When InBa2O3Cl (P4/nmm, tetragonal) is calculated with r2SCAN+rVV10, the volumetric mass density is 5.90 g/cc, the E_hull (compound itself excluded from the hull) is -31 meV per atom and the cohesive energy (E_coh) is 5.08 eV/atom.